With hybrid DFT (HSE06), we obtain for Ta4W3Al (space group Pmmm) a formation energy per atom of -0.2 eV atom⁻¹.